Computed values

AgCaO2 (P4/mmm, No. 123), using the SrAgO2 cell parameters; DFT-PBEsol; frequency of the lowest Γ-point optical mode (negative values denote imaginary frequencies): -118.6 cm^-1
AuC2STi4 (P-6m2, No. 187); DFT-PBEsol; C33: 336.2 GPa; C44: 62.58 GPa; ν (Hill average): 0.304; longitudinal acoustic velocity (polycrystalline average): 6.378 km/s; transverse elastic wave velocity in the polycrystal: 3.386 km/s; Debye temperature (elastic): 481.3 K
Rb2MnGeS4 (I-42m), on the lattice of Rb2MnSnS4; DFT-PBEsol; total magnetic moment per atom: 0.00 μB/atom
Au2LiSi (Fm-3m, No. 225); DFT-HSE06; electronic density of states near the Fermi level (within about 0.2 eV): 0.212 states/eV per atom; mean Fermi velocity ⟨vF⟩: 12.28 10⁵ m/s; Hill-averaged shear modulus GH: 32.21 GPa; modulus of elasticity (Hill average): 87.53 GPa; C11: 123.8 GPa; C12: 92.92 GPa